DFT results

r²SCAN+rVV10 predicts that Fd-3m ZnRh2O4(110) on F-43m SiC(110) has a work per unit area to separate the interface into two free surfaces of 3.45 J/m², a minimum distance across the interface d_min of 1.45 angstrom and a dipole potential step across the interface of -0.47 eV.